Relaxed structures from a DFT study of these cases:
- C on Si's site with added H near the interface of nitrided SiO2 on 4H-SiC(11-20)
- C on Si's site near the interface of nitrided SiO2 on 4H-SiC(11-20)

They can include metastable forms and reference structures, such as a clean host or a free molecule. Learned potentials proposed many of the starting structures, and made any amorphous part.

A periodic cell (C69H5N12O60Si106, charge -1), relaxed in r2SCAN:
252
Lattice="10.6618 0 0 0 10.0772 0 0.2082 1.0451 27.3764" pbc="T T T"
Si 2.622 0.179 0.598
C 2.709 2.141 0.56
Si 0.933 2.893 0.636
Si 8.001 0.414 0.726
Si 9.935 5.396 0.68
Si 6.183 7.828 0.711
C 6.287 9.702 0.698
Si 6.252 2.866 0.782
Si 4.571 5.299 0.778
Si 0.922 7.851 0.772
N 0.99 9.616 0.847
N 7.837 2.164 0.906
N 6.196 4.619 0.895
N 0.861 4.656 0.852
N 4.607 7.051 0.904
N 9.994 7.148 0.895
C 0.025 2.141 2.13
C 8.918 4.681 2.122
C 7.188 7.185 2.149
C 3.602 9.672 2.127
Si 0.06 0.251 2.171
Si 5.36 0.277 2.199
C 5.331 2.16 2.242
Si 3.566 2.758 2.203
Si 8.895 2.791 2.176
C 3.566 4.655 2.218
Si 1.802 5.286 2.206
Si 7.148 5.298 2.198
C 1.857 7.167 2.222
Si 3.629 7.766 2.21
Si 8.964 7.812 2.18
C 8.946 9.714 2.155
Si 2.701 0.234 3.713
Si 8.052 0.263 3.736
C 2.676 2.133 3.724
C 8.047 2.166 3.748
Si 0.901 2.767 3.725
C 0.917 4.66 3.747
Si 9.804 5.298 3.73
C 9.812 7.2 3.748
Si 6.28 7.814 3.731
C 0.92 9.702 3.739
C 6.268 9.706 3.724
Si 6.254 2.782 3.763
C 6.267 4.676 3.755
Si 4.476 5.289 3.764
C 4.498 7.19 3.765
Si 0.938 7.809 3.759
Si 0.042 0.256 5.287
Si 5.376 0.256 5.273
C 5.363 2.151 5.284
C 10.694 2.15 5.274
Si 3.582 2.767 5.277
Si 8.921 2.779 5.292
C 3.585 4.657 5.288
C 8.921 4.669 5.273
Si 1.807 5.29 5.29
Si 7.145 5.3 5.291
C 1.819 7.188 5.291
C 7.154 7.194 5.267
Si 3.598 7.813 5.294
Si 8.929 7.817 5.29
C 3.595 9.702 5.262
C 8.926 9.706 5.276
Si 8.037 0.261 6.824
C 2.698 2.151 6.817
C 8.032 2.157 6.826
Si 0.922 2.775 6.822
Si 6.253 2.778 6.824
C 0.923 4.664 6.823
C 6.255 4.667 6.821
Si 4.477 5.294 6.829
Si 9.811 5.3 6.825
C 4.478 7.191 6.827
C 9.811 7.194 6.824
Si 0.925 7.815 6.832
Si 6.257 7.817 6.806
C 0.927 9.704 6.828
C 6.258 9.705 6.807
Si 2.703 10.334 6.818
C 5.363 2.154 8.348
C 7.143 7.192 8.325
Si 5.369 10.339 8.349
C 10.699 2.154 8.359
Si 3.588 2.777 8.367
Si 8.922 2.781 8.373
C 3.587 4.666 8.358
C 8.924 4.67 8.362
Si 1.809 5.299 8.367
Si 7.147 5.299 8.359
C 1.805 7.194 8.364
Si 3.579 7.817 8.368
Si 8.922 7.816 8.372
C 3.591 9.707 8.355
C 8.925 9.707 8.359
Si 10.702 10.336 8.382
Si 6.241 7.816 9.85
C 2.701 2.154 9.91
C 8.032 2.16 9.905
Si 0.92 2.778 9.911
Si 6.254 2.778 9.889
C 0.926 4.668 9.898
C 6.257 4.661 9.886
Si 4.482 5.298 9.898
Si 9.807 5.308 9.919
C 4.462 7.195 9.899
C 9.797 7.201 9.911
Si 0.913 7.815 9.918
C 0.932 9.706 9.927
C 6.261 9.707 9.871
Si 2.706 10.333 9.913
Si 8.045 10.346 9.907
C 7.109 7.184 11.335
C 5.376 2.161 11.417
C 10.705 2.156 11.445
C 3.615 4.678 11.433
Si 1.823 5.294 11.438
Si 7.141 5.295 11.427
C 8.943 9.742 11.44
Si 5.384 10.34 11.412
Si 3.592 2.784 11.457
Si 8.91 2.766 11.473
C 8.923 4.662 11.456
C 1.79 7.2 11.455
Si 3.591 7.812 11.467
Si 8.874 7.876 11.475
C 3.595 9.708 11.453
Si 10.71 10.337 11.488
Si 6.315 7.829 12.906
C 6.282 9.709 12.945
C 8.022 2.141 13.023
C 2.68 2.154 13.031
Si 0.915 2.76 13.008
Si 6.268 2.774 12.976
C 0.958 4.64 12.965
C 6.278 4.661 13.015
Si 9.86 5.231 13.015
Si 4.497 5.301 13.003
C 9.817 7.108 13.027
C 4.545 7.187 13.021
Si 0.925 7.807 13.05
Si 2.691 10.346 13.006
Si 8.076 10.288 13.037
C 0.925 9.7 13.099
C 8.549 7.654 13.473
N 7.481 7.045 14.044
N 5.239 2.14 14.26
N 10.645 2.086 14.331
N 3.517 4.629 14.307
N 2.001 7.1 14.262
Si 1.89 5.353 14.435
Si 5.335 10.452 14.365
Si 9.016 2.749 14.544
Si 3.658 2.881 14.466
Si 7.341 5.314 14.459
Si 3.572 7.826 14.489
C 3.634 9.694 14.479
N 9.005 9.983 14.484
C 9.049 4.624 14.58
Si 10.652 10.435 14.604
H 8.718 9.252 15.128
H 3.125 10.054 15.383
O 6.313 10.042 15.578
O 1.002 4.988 15.739
H 8.429 2.271 15.81
O 6.465 5.046 15.789
O 4.199 7.353 15.921
O 3.161 2.522 15.996
Si 10.064 5.494 16.012
O 9.835 7.022 16.015
O 0.519 9.966 16.096
O 4.172 4.685 17.121
Si 5.752 5.072 17.217
Si 6.4 10.001 17.16
Si 3.348 3.323 17.408
O 9.648 4.728 17.433
Si 4.638 7.606 17.453
O 7.787 9.328 17.569
O 6.443 1.414 17.73
O 5.148 9.125 17.68
Si 0.548 9.975 17.722
O 5.83 6.57 17.805
O 1.934 3.553 18.126
O 0.388 1.437 18.18
O 6.436 3.999 18.209
O 1.974 9.452 18.285
O 4.256 2.501 18.487
O 3.427 7.34 18.489
O 10.101 9.137 18.573
Si 5.863 2.564 18.674
Si 9.916 4.923 18.994
Si 8.545 9.239 18.983
Si 0.991 2.629 19.062
O 0.438 6.007 19.305
Si 2.736 8.513 19.355
O 10.421 3.506 19.622
O 7.901 7.973 19.757
O 8.635 5.427 19.885
O 8.27 10.536 19.938
O 3.918 9.331 20.097
O 6.337 2.31 20.186
O 1.913 2.073 20.274
O 1.77 7.899 20.505
Si 0.656 6.758 20.719
Si 8.436 6.806 20.726
Si 7.222 1.181 20.938
O 9.89 7.351 21.224
Si 4.572 9.764 21.498
O 6.154 10.138 21.459
Si 2.383 1.802 21.772
O 3.773 1.011 21.944
O 1.052 5.701 21.897
O 7.452 6.587 21.992
O 8.068 1.948 22.1
O 1.179 0.966 22.483
O 4.321 8.547 22.535
O 2.651 3.156 22.63
O 9.674 4.125 22.645
O 6.996 4.192 22.934
Si 8.329 3.262 23.017
Si 0.185 5.155 23.151
Si 6.847 5.775 23.268
O 5.314 6.284 23.566
Si 4.948 7.86 23.847
O 10.202 6.372 23.975
O 6.4 8.515 24.059
Si 1.028 10.834 24.076
Si 2.312 3.384 24.193
O 1.194 4.529 24.243
O 1.918 9.578 24.526
O 10.142 10.704 24.453
O 8.59 2.774 24.55
O 7.709 5.972 24.639
O 1.653 2.05 24.829
O 7.561 10.516 25.01
O 3.595 3.751 25.088
Si 9.106 6.654 25.104
O 4.015 8.214 25.141
O 8.888 8.254 25.054
Si 8.895 1.328 25.189
Si 7.433 8.928 25.199
Si 2.856 9.167 25.775
Si 4.031 4.003 26.619
O 9.529 6.123 26.576
O 6.9 8.404 26.625
O 3.39 10.492 26.617
O 9.157 1.328 26.779
O 5.584 3.486 26.828
H 0.4 3.628 26.777
O 4.098 5.632 26.843
O 1.884 8.372 26.799
H 5.957 11.093 27.183

A periodic cell (C69H5N12O60Si106, charge -1), relaxed in r2SCAN:
252
Lattice="10.6618 0 0 0 10.0772 0 0.2082 1.0451 27.3764" pbc="T T T"
Si 2.639 0.183 0.599
C 2.726 2.146 0.559
Si 0.95 2.897 0.638
Si 8.016 0.417 0.727
Si 9.953 5.401 0.681
Si 6.199 7.831 0.711
C 6.304 9.705 0.697
Si 6.268 2.87 0.782
Si 4.588 5.302 0.779
Si 0.94 7.855 0.773
N 1.008 9.62 0.845
N 7.855 2.168 0.904
N 6.213 4.623 0.894
N 0.879 4.66 0.852
N 4.623 7.055 0.903
N 10.012 7.152 0.893
C 0.043 2.145 2.13
C 8.935 4.686 2.121
C 7.206 7.19 2.149
C 3.62 9.677 2.126
Si 0.078 0.255 2.17
Si 5.377 0.281 2.2
C 5.349 2.164 2.242
Si 3.584 2.762 2.204
Si 8.912 2.795 2.176
C 3.584 4.66 2.219
Si 1.82 5.29 2.208
Si 7.165 5.302 2.199
C 1.875 7.171 2.221
Si 3.647 7.77 2.212
Si 8.982 7.816 2.181
C 8.964 9.718 2.152
Si 2.72 0.238 3.714
Si 8.071 0.268 3.734
C 2.694 2.138 3.725
C 8.065 2.172 3.747
Si 0.919 2.772 3.727
C 0.935 4.665 3.749
Si 9.822 5.304 3.731
C 9.83 7.205 3.747
Si 6.299 7.819 3.735
C 0.939 9.707 3.737
C 6.286 9.711 3.724
Si 6.272 2.787 3.765
C 6.286 4.681 3.757
Si 4.495 5.294 3.767
C 4.517 7.195 3.766
Si 0.957 7.814 3.761
Si 0.06 0.261 5.286
Si 5.394 0.261 5.274
C 0.05 2.156 5.275
C 5.381 2.157 5.285
Si 3.6 2.773 5.281
Si 8.938 2.785 5.293
C 3.604 4.663 5.291
C 8.94 4.674 5.275
Si 1.825 5.295 5.294
Si 7.164 5.306 5.295
C 1.839 7.193 5.291
C 7.174 7.2 5.272
Si 3.619 7.818 5.298
Si 8.95 7.822 5.292
C 3.613 9.708 5.262
C 8.945 9.711 5.27
Si 2.721 0.262 6.819
Si 8.056 0.266 6.816
C 2.716 2.157 6.82
C 8.049 2.163 6.825
Si 0.939 2.781 6.826
Si 6.271 2.785 6.828
C 0.942 4.67 6.827
C 6.274 4.674 6.826
Si 4.496 5.301 6.834
Si 9.83 5.308 6.829
C 4.5 7.198 6.831
C 9.832 7.2 6.823
Si 0.946 7.819 6.835
Si 6.28 7.823 6.817
C 0.946 9.709 6.824
C 6.276 9.712 6.805
C 7.167 7.201 8.339
C 8.943 9.713 8.34
Si 5.386 10.345 8.348
C 5.379 2.161 8.351
C 10.714 2.159 8.361
Si 3.604 2.784 8.371
Si 8.938 2.791 8.374
C 3.607 4.673 8.365
C 8.942 4.678 8.366
Si 1.829 5.305 8.373
Si 7.166 5.309 8.367
C 1.832 7.199 8.366
Si 3.606 7.823 8.376
Si 8.949 7.821 8.38
C 3.609 9.713 8.355
Si 10.719 10.34 8.376
C 2.714 2.161 9.914
C 8.042 2.171 9.903
Si 0.934 2.783 9.913
Si 6.267 2.792 9.892
C 0.942 4.67 9.905
C 6.276 4.673 9.894
Si 4.503 5.308 9.906
Si 9.824 5.324 9.923
C 4.499 7.205 9.908
C 9.821 7.209 9.915
Si 0.932 7.814 9.919
Si 6.282 7.825 9.881
C 0.952 9.707 9.917
C 6.277 9.718 9.868
Si 2.721 10.338 9.912
Si 8.06 10.354 9.879
C 5.383 2.184 11.423
C 10.713 2.154 11.444
C 3.633 4.686 11.446
Si 1.839 5.29 11.445
Si 7.162 5.316 11.435
C 1.837 7.192 11.447
C 7.159 7.19 11.377
C 8.954 9.756 11.38
Si 5.391 10.357 11.404
Si 3.597 2.795 11.462
Si 8.924 2.774 11.471
C 8.938 4.671 11.468
Si 3.634 7.82 11.473
Si 8.906 7.882 11.539
C 3.607 9.72 11.453
Si 10.718 10.331 11.466
C 6.279 9.735 12.921
C 8.019 2.138 13.03
C 2.668 2.163 13.045
Si 0.881 2.724 13.027
Si 6.273 2.809 12.985
C 0.941 4.647 12.989
C 6.31 4.706 13.034
Si 4.524 5.326 13.008
Si 9.855 5.335 13.002
C 4.597 7.206 13.032
C 9.875 7.222 13.031
Si 0.985 7.799 13.026
Si 6.406 7.852 12.957
Si 8.067 10.273 12.955
Si 2.707 10.352 13.011
C 0.961 9.682 13.072
C 8.692 8.056 13.62
N 7.52 7.23 14.2
N 8.994 9.459 14.211
N 10.548 1.958 14.319
N 5.242 2.168 14.262
N 3.53 4.641 14.311
N 2.046 7.111 14.274
Si 1.918 5.372 14.419
Si 5.359 10.477 14.352
Si 8.985 2.756 14.526
Si 3.66 2.892 14.461
Si 7.353 5.481 14.456
Si 3.622 7.838 14.489
C 3.662 9.707 14.485
Si 10.549 10.248 14.529
C 9.05 4.674 14.586
H 3.154 10.067 15.39
O 6.352 10.109 15.568
H 8.387 2.266 15.79
O 1.017 5.033 15.753
O 6.497 5.093 15.786
O 4.236 7.359 15.928
H 9.142 7.433 15.907
O 3.155 2.537 15.992
Si 10.08 5.356 16.006
O 0.394 9.876 16.073
O 9.94 6.967 16.181
O 4.193 4.689 17.124
Si 6.446 10.006 17.141
Si 5.774 5.083 17.206
Si 3.376 3.322 17.404
O 9.651 4.699 17.445
Si 4.676 7.617 17.454
O 7.82 9.3 17.559
O 5.192 9.135 17.671
Si 0.532 9.955 17.69
O 6.513 1.401 17.76
O 5.856 6.571 17.825
O 0.421 1.429 18.13
O 1.963 3.549 18.136
O 6.466 3.996 18.182
O 1.966 9.422 18.229
O 4.294 2.486 18.462
O 3.462 7.352 18.489
O 10.109 9.133 18.593
Si 5.899 2.564 18.663
Si 1.02 2.6 19.047
Si 9.929 4.89 19.019
Si 8.548 9.237 18.993
O 0.445 5.984 19.297
Si 2.739 8.521 19.329
O 10.438 3.468 19.612
O 7.908 7.959 19.753
O 8.645 5.409 19.885
O 8.274 10.533 19.942
O 3.894 9.366 20.083
O 6.359 2.333 20.186
O 1.928 2.037 20.264
O 1.771 7.897 20.473
Si 0.668 6.752 20.708
Si 8.443 6.796 20.725
Si 7.225 1.19 20.937
O 9.9 7.343 21.208
O 6.15 10.146 21.438
Si 4.569 9.767 21.487
Si 2.387 1.795 21.774
O 1.06 5.699 21.887
O 3.778 1.008 21.962
O 7.464 6.578 21.991
O 8.076 1.946 22.101
O 1.18 0.964 22.481
O 4.336 8.534 22.511
O 2.65 3.157 22.62
O 9.685 4.124 22.637
O 7.007 4.19 22.935
Si 8.341 3.261 23.019
Si 0.195 5.156 23.148
Si 6.857 5.772 23.273
O 5.326 6.285 23.562
Si 4.959 7.864 23.837
O 10.207 6.374 23.964
O 6.411 8.52 24.048
Si 1.035 10.836 24.077
Si 2.323 3.388 24.19
O 1.207 4.537 24.236
O 8.607 2.776 24.549
O 1.93 9.583 24.523
O 10.15 10.703 24.452
O 7.721 5.972 24.64
O 1.66 2.056 24.823
O 8.895 8.256 25.045
O 7.571 10.52 25.004
O 3.606 3.755 25.085
Si 9.118 6.658 25.103
O 4.026 8.223 25.126
Si 8.905 1.328 25.191
Si 7.441 8.932 25.195
Si 2.87 9.174 25.773
Si 4.046 4.007 26.618
O 9.549 6.13 26.572
O 6.908 8.409 26.62
O 3.405 10.498 26.612
O 9.169 1.329 26.777
O 5.6 3.491 26.825
H 0.418 3.633 26.777
O 4.115 5.636 26.841
O 1.901 8.376 26.797
H 5.973 11.097 27.183

A periodic cell (C69H5N12O60Si106, charge +1), relaxed in HSE06:
252
Lattice="10.6618 0 0 0 10.0772 0 0.2082 1.0451 27.3764" pbc="T T T"
Si 2.632 0.171 0.616
C 2.722 2.131 0.583
Si 8.014 0.403 0.74
Si 0.949 2.881 0.655
Si 9.952 5.388 0.691
Si 6.198 7.816 0.727
C 6.303 9.689 0.72
Si 6.263 2.852 0.8
Si 4.59 5.283 0.798
Si 0.938 7.844 0.788
N 7.847 2.149 0.931
N 0.873 4.642 0.871
N 6.21 4.602 0.918
N 4.63 7.033 0.931
N 10.016 7.134 0.922
N 1.006 9.604 0.875
C 0.039 2.126 2.148
C 8.934 4.666 2.134
C 3.619 9.656 2.143
Si 0.075 0.237 2.185
Si 5.375 0.262 2.213
Si 3.58 2.742 2.213
Si 8.91 2.775 2.187
C 3.58 4.639 2.236
Si 1.818 5.271 2.214
Si 7.165 5.282 2.209
C 1.878 7.151 2.235
C 7.208 7.169 2.166
Si 3.649 7.75 2.222
Si 8.983 7.796 2.194
C 8.963 9.698 2.17
C 5.344 2.143 2.261
Si 2.72 0.215 3.718
Si 8.069 0.246 3.74
C 2.692 2.114 3.738
Si 0.918 2.749 3.728
Si 9.823 5.28 3.728
Si 6.3 7.795 3.738
C 6.288 9.687 3.74
C 8.062 2.147 3.761
Si 6.271 2.764 3.769
C 0.934 4.642 3.759
C 6.285 4.657 3.77
Si 4.495 5.272 3.769
C 4.52 7.172 3.781
C 9.833 7.181 3.763
Si 0.959 7.791 3.762
C 0.94 9.683 3.754
Si 0.061 0.236 5.288
Si 5.394 0.236 5.274
C 0.049 2.13 5.283
C 5.38 2.13 5.295
Si 3.6 2.747 5.276
Si 8.94 2.758 5.289
C 3.604 4.637 5.298
C 8.94 4.648 5.278
Si 1.829 5.27 5.287
Si 7.166 5.28 5.291
C 1.843 7.167 5.3
C 7.178 7.173 5.283
Si 3.621 7.793 5.296
Si 8.951 7.797 5.29
C 3.615 9.682 5.274
C 8.947 9.685 5.286
C 2.716 2.128 6.824
C 8.048 2.132 6.829
Si 0.942 2.753 6.814
Si 6.271 2.756 6.818
C 0.943 4.642 6.827
C 6.275 4.645 6.829
Si 4.498 5.272 6.823
Si 9.833 5.276 6.81
C 4.505 7.169 6.838
C 9.839 7.17 6.832
Si 0.952 7.793 6.825
Si 6.281 7.795 6.808
C 0.949 9.681 6.835
C 6.279 9.682 6.818
Si 2.723 10.313 6.814
Si 8.056 10.316 6.816
Si 7.166 5.275 8.349
C 7.172 7.168 8.345
Si 5.388 10.316 8.342
C 5.38 2.13 8.351
C 10.715 2.128 8.358
Si 3.605 2.753 8.357
Si 8.94 2.752 8.353
C 3.608 4.642 8.362
C 8.941 4.643 8.354
Si 1.834 5.274 8.351
C 1.84 7.169 8.365
Si 3.613 7.795 8.363
Si 8.948 7.793 8.354
C 3.612 9.683 8.363
C 8.948 9.68 8.363
Si 10.724 10.313 8.368
C 2.715 2.129 9.91
C 8.045 2.126 9.893
Si 0.938 2.748 9.891
Si 6.267 2.751 9.873
C 0.944 4.639 9.892
C 6.273 4.641 9.889
Si 4.499 5.274 9.886
Si 9.834 5.272 9.876
C 4.501 7.171 9.912
C 9.848 7.166 9.902
Si 0.962 7.795 9.895
Si 6.276 7.796 9.86
C 0.953 9.681 9.927
C 6.281 9.681 9.879
Si 2.728 10.311 9.903
Si 8.059 10.311 9.888
C 5.382 2.134 11.407
C 10.709 2.126 11.434
Si 8.923 2.737 11.424
Si 3.597 2.757 11.443
C 8.925 4.633 11.414
C 3.624 4.656 11.43
Si 1.84 5.27 11.41
Si 7.15 5.271 11.41
C 1.825 7.176 11.448
C 7.18 7.166 11.375
Si 8.941 7.797 11.401
C 8.953 9.681 11.445
Si 5.4 10.309 11.405
Si 3.635 7.793 11.461
C 3.614 9.685 11.46
Si 10.727 10.305 11.47
Si 6.25 2.754 12.945
Si 9.844 5.185 12.92
Si 6.386 7.787 12.924
C 2.68 2.137 13.027
C 8.013 2.138 12.974
Si 0.914 2.723 12.987
C 0.945 4.631 12.953
C 6.266 4.645 12.997
Si 4.487 5.281 12.986
C 4.607 7.162 13.038
C 9.792 7.164 13.014
Si 0.981 7.788 13.024
C 6.319 9.675 12.952
Si 2.711 10.328 12.999
Si 8.072 10.336 12.968
C 0.938 9.672 13.09
N 7.56 7.026 14.147
N 5.241 2.127 14.236
N 2.035 7.097 14.244
C 8.924 7.19 14.185
N 10.638 2.043 14.316
N 3.498 4.613 14.295
Si 1.901 5.363 14.388
N 9.007 9.833 14.358
Si 5.36 10.444 14.364
Si 9.008 2.677 14.48
Si 3.657 2.859 14.459
C 9 4.554 14.502
Si 7.257 5.258 14.452
Si 3.614 7.819 14.484
C 3.66 9.683 14.474
Si 10.641 10.378 14.575
H 8.471 9.697 15.206
O 9.491 6.978 15.36
H 3.159 10.037 15.384
O 6.353 10.084 15.585
H 8.422 2.199 15.749
O 0.909 5.151 15.69
O 6.462 4.966 15.805
Si 9.969 5.4 15.834
O 4.199 7.327 15.91
O 3.172 2.519 15.989
O 0.439 9.914 16.091
O 4.156 4.686 17.102
Si 5.729 5.061 17.233
Si 6.366 10.024 17.179
Si 3.337 3.328 17.407
O 9.525 5.212 17.358
Si 4.622 7.597 17.445
O 5.118 9.121 17.628
O 7.763 9.373 17.592
O 6.369 1.431 17.748
Si 0.537 9.989 17.731
O 5.829 6.571 17.773
O 1.896 3.588 18.049
O 0.407 1.458 18.128
O 6.41 4.003 18.226
O 1.947 9.429 18.28
O 4.212 2.532 18.516
O 3.402 7.332 18.458
O 10.061 9.171 18.552
Si 5.819 2.581 18.714
Si 0.928 2.701 18.998
Si 9.857 5.086 18.95
Si 8.517 9.315 19.021
O 10.276 3.578 19.326
O 0.431 6.067 19.311
Si 2.736 8.501 19.357
O 7.878 8.056 19.795
O 8.598 5.538 19.859
O 8.255 10.62 19.944
O 3.95 9.285 20.064
O 6.308 2.351 20.21
O 1.755 2.245 20.298
O 1.776 7.909 20.512
Si 0.646 6.793 20.752
Si 8.415 6.888 20.762
Si 7.197 1.232 20.972
O 9.885 7.413 21.221
O 6.129 10.179 21.445
Si 4.548 9.799 21.471
Si 2.332 1.869 21.75
O 3.719 1.064 21.769
O 1.01 5.71 21.896
O 7.45 6.631 22.015
O 8.04 1.99 22.122
O 1.176 0.992 22.477
O 2.666 3.178 22.64
O 4.299 8.631 22.553
O 9.67 4.127 22.663
O 6.993 4.241 22.949
Si 8.311 3.296 23.055
Si 10.834 5.163 23.177
Si 6.831 5.82 23.292
O 5.299 6.339 23.547
Si 4.934 7.911 23.849
O 10.181 6.377 23.986
O 6.389 8.549 24.071
Si 1.017 10.863 24.075
Si 2.321 3.406 24.204
O 1.208 4.555 24.242
O 10.128 10.748 24.439
O 1.894 9.606 24.538
O 8.562 2.795 24.577
O 7.691 6.01 24.66
O 1.647 2.076 24.82
O 7.557 10.532 25.034
O 3.598 3.756 25.11
Si 9.097 6.676 25.125
O 3.996 8.243 25.136
O 8.883 8.273 25.064
Si 8.886 1.346 25.204
Si 7.428 8.944 25.213
Si 2.838 9.187 25.778
Si 4.044 3.996 26.639
O 9.535 6.138 26.589
O 6.904 8.408 26.637
O 3.383 10.498 26.63
O 9.163 1.333 26.79
H 0.415 3.615 26.798
O 1.885 8.379 26.807
O 5.592 3.474 26.851
O 4.114 5.62 26.869
H 5.972 11.08 27.206
